Calculated properties

tetragonal Pb2CGe (P-4m2) by GGA-PBEsol -> lowest optical phonon at the zone centre (negative if imaginary) 37.47 cm⁻¹